DFT results

ZrFe4Si2 (P42/mnm)
functional: rMS-RPBEl
density of states N(E) averaged over approximately EF ± 0.4 eV: 0.704 states/eV per atom
degree of spin polarisation around EF: -7.42 %
largest atomic spin magnetic moment: 1.063 μ_B

Fe1 Ga1 V2 (Ama2), neutral antisite vanadium on the iron sublattice, 32-atom cell
functional: r2SCAN
density of states N(E) averaged over approximately EF ± 0.4 eV: 0.729 states/eV per atom